Compound & Symmetry & Theory & Result \\
\hline
TmCr4Al8 & I4/mmm, no. 139 & r2SCAN & formation enthalpy -0.30 eV/atom \\
Y8Mg & Fmmm, no. 69 & r2SCAN & modulus of rigidity 19.6 GPa; elastic modulus (E) 50.2 GPa; Poisson coefficient 0.28; crystal density 4.16 g cm⁻³; hydrostatic bulk modulus 38.5 GPa; universal anisotropy index A^U 2.7 \\